Simulation summary

We ran ωB97M-V//ωB97X-D3(BJ) on the gas-phase dissociative ionization e⁻ + PtCl2(tmeda) → PtCl(tmeda) + Cl⁺ + 2 e⁻ (tmeda: tetramethylethylenediamine) (remark: not checked against measurements) and found that its thermodynamic threshold (T = 0 K) is 17.02 eV.

We ran PBEsol on TaN (WC-type), (11-21) twin boundary, Al on Ta site (A = 0.66 nm² per solute) (remark: not checked against measurements) and found that its segregation energy at the most stable site, relative to a substitutional site in bulk TaN (negative = favorable segregation) is -1.37 eV.

We ran PBEsol (partly with r2SCAN force constants) + T-matrix and Boltzmann transport on Au substituting for Al (AuAl) in wurtzite AlN (charge state 0, 2 unpaired spins, defect concentration 1e20 cm⁻³, isotropic average) (remark: the same calculation in r2SCAN missed its lab check; leaves out scattering by the defect's spin or reorientation; rough, as its electronic state depends on the k-points; sensitive to a small gap between the defect's levels) and found that its lattice thermal conductivity κL at 300 K in the mass-only approximation for defect scattering is 111 W/m·K and its LTC at 300 K with the defect modelled solely by changes in interatomic force constants is 98.3 W/m·K.

We ran PBEsol on rock-salt MgO co-substituted on the Mg site by 2 Nb and 6 Li in 16 formula units (lowest arrangement found, stress-free, space group Fmmm, pseudocubic axes a ≤ b ≤ c) (remark: the same calculation in r2SCAN+rVV10 missed its lab check) and found that its frequency of the soft mode polarized along a is 168 cm^-1, its frequency of the soft mode polarized along b is 195 cm^-1, its soft TO mode frequency for E ∥ c is 195 cm^-1, its soft-mode share of the a-axis lattice permittivity is 0.23, its ratio of the soft-mode dielectric strength to the ionic permittivity along b is 0.15 and its Δε_soft/ε_ion along c is 0.15.

We ran BEEF-vdW on rev-vdW-DF2 geometries on an ordered monolayer of the thiol C4H10S (R-SH → RS* + ½ H2, R = butyl) on bare Al(111) (4.15 molecules per nm², 2 per cell) (remark: not checked against measurements; a thicker slab binds a little more weakly) and found that its per-molecule reaction energy ΔEr (from the uncoated surface and gaseous reactant, ΔEr < 0 favorable) is -1.25 eV.

We ran HISS on N on O's site with added H near the interface of amorphous Al2O3 on amorphous InGaZnO4 (0.6 Å into the amorphous InGaZnO4 from interface 2) (remark: one site in one model; shallow levels aren't counted; the passivant doesn't stay bonded at the defect; includes a wider rearrangement of the stack; a more oxidized form may be more stable) and found that its stable charge state q at EF = EV (amorphous InGaZnO4) is 6 e and its q(EF = E_CBM), a-InGaZnO4 is 0.00 e.

When diffusion of interstitial Cr in Ti5Si3 (P63/mcm) is calculated with optB86b-vdW on r2SCAN geometries (remark: not checked against measurements), the highest saddle-point energy along the Cr diffusion path relative to bulk Cr is 2.36 eV.

We ran LAK on r2SCAN geometries on an O atom (bonded to 1 In, 1 Ga and 2 Zn; 2.89 Å from the defect) at an O vacancy holding one H (charge -1; as H on metal; the missing O was bonded to 1 In, 1 Ga and 2 Zn; nearest metals Ga at 1.5 Å, Zn at 1.9 Å, In at 2.0 Å, Zn at 2.7 Å and Zn at 2.8 Å) in amorphous InGaZnO_x (In/Ga/Zn molar ratio 5/1/6) (remark: such values missed their lab check; a learned potential made the glass; it may ionize in a larger cell; metals trap two of the electrons, and in HSE06 such forms are almost never as stable as charge +1) and found that its NQCC C_Q for ¹⁷O is 4.04 MHz.

We ran r2SCAN+rVV10 on the band of the O-H stretch of hydrogen-bonded OH bonded to Si (one mode per cell) at the reacting site before the step Zn-O-H* + HfCl4 → Zn-O-HfCl3* + HCl (earlier: ZnMe2 binds at O-H and loses Me as CH4, then H2O replaces the grafted group's Me with OH, releasing CH4) on alpha-cristobalite SiO2 (101) surface carrying 4.9 × 10¹⁴ single silanols/cm² (supercell cross-section 1.6 nm²) (remark: such values missed their lab check in r2SCAN+rVV10) and found that its vibrational frequency in the harmonic approximation is 2988 cm^-1 and its harmonic vibrational frequency upon H-to-D isotopic substitution is 2187 cm^-1.

When the aqueous cleavage of the Sn-O bond of Sn(OH)3-OZn(OH)(H2O)2 (a cluster model of an oxide of In, Ga, Zn or Sn, such as IGZO or ITO) by HF (3 further explicit waters, etchant at 1 mol/L, a path on which the metal first binds the new group) is calculated with PBE0-D3(BJ)/SMD//B3LYP-D4 (remark: this method missed its lab check; the metal has fewer neighbors than in many solids, so may react far more easily than its film; the metal may hold too few waters; ωB97M-V's barriers on metals are below measured ones; forms with a further bridge, which can be much lower, were left out), the Gibbs free energy barrier at 25 °C (largest rise from the reactants or any preceding minimum) is 58.4 kJ/mol and the log10 k (Eyring, per bond, k in s⁻¹, 25 °C, 1 M etchant) is 2.6.

When the reaction Rh(EtCp)(chd)* + O* → Rh(chd)* + cyclo[C(CH2CH3)(O)CHCHCHCH]* on Rh(111) precovered with 7.6 O per nm² (1.57 nm² cell, chd: 1,3-cyclohexadiene) is calculated with harmonic transition-state theory on rev-vdW-DF2 (remark: this method missed its lab check on clean surfaces' barriers; the layer rearranges into a lower form than its reference; includes a transfer of charge that depends on the cell, and is probably overstated; the layer has a lower arrangement that the search missed; the layer rearranges into a higher form than its reference, and a lower one may exist; the search may have missed a lower arrangement of the layer; the path may rise further; only an estimate, as no saddle converged; may be too fast, as any rise to the separated fragments isn't counted), the log10 of the site-normalized forward rate constant in s⁻¹ at unit coverages, 200 °C is -6.7, the log10 of the site-normalized forward rate constant in s⁻¹ at unit coverages, 300 °C is -3.4 and the log10 of the site-normalized forward rate constant in s⁻¹ at unit coverages, 400 °C is -1.1.

When the polar orthorhombic Pca21 phase of Hf0.5Zr0.5O2 codoped with nitrogen on 1.56% and fluorine on 1.56% of the anion sites (no applied stress, one quasirandom Hf16Zr16O62NF supercell, single-domain homogeneous reversal by way of the T phase (P4_2/nmc)) is calculated with HSE06 on r2SCAN+rVV10 geometries (remark: not checked against measurements), the energy barrier for polarization reversal is 62.0 meV per formula unit.

When an added Ni atom in a-TiO2 (Fermi energy at midgap) is calculated with r2SCAN (remark: not checked against measurements; a learned potential made the glass), the lowest-energy charge state is 2 e.

When F at the Cu(111)/α-Al2O3(0001) coincidence interface with Al-terminated α-Al2O3 (solute coverage 1 atom per 0.72 nm², 13:4 coincidence cell, 13.9° rotation, Al2O3 strained -4.2% and -4.2%) is calculated with PBEsol (remark: not checked against measurements; an idealized interface, with no sites tried inside the Al2O3; the cell's two interfaces act on each other across the thin layer), the min E_seg vs. substitutional solute in bulk Cu (E_seg < 0: segregation favored) is -2.15 eV.

When the band of the symmetric Mo-O stretch of O bonded to Mo (one mode per cell) at the reacting site before the step O-MoO2Cl* + H2O → O-MoO2(OH)* + HCl (earlier: MoO2Cl2 binds at O-H and loses Cl as HCl) on amorphous InGaZnO4 surface with 6.9 OH groups per nm² (supercell cross-section 1.2 nm²) is calculated with PBEsol (remark: one small patch, and a learned potential made the glass), the mean bond length ⟨r⟩ of the stretching bonds is 1.704 Å.

When the etch step CH2F2(g) → CH2F (on 1 As) + F (on 1 Ga) (CH2F2 breaking its C-F bond) on bare In0.5Ga0.5As(110) (1.46 nm² cell) is calculated with r2SCAN+rVV10 (remark: the alloy is an ordered stand-in; charges from the smooth valence density), the partial charge (Bader) on the reacting gallium at the transition state is 0.93 e, the partial charge (Bader) on the reacting carbon at the transition state is 0.76 e and the partial charge (Bader) on the reacting fluorine at the transition state is -0.68 e.